Simulation summary

Formula  Symmetry  Functional  Density of states effective mass for electrons [m_0]  Effective density of states in the conduction band at 300 K [cm^-3]  Energy distance from the lowest conduction band to the next [eV]  Effective hole mass [m_0]  Effective hole mass for density of states calculations [m_0]  Effective DOS N_v (T = 300 K) [cm^-3]
Ag₂FrNaPo₂  P3̄m1  r²SCAN+rVV10  0.040  2e+17  0.57  0.45  0.93  2.3e+19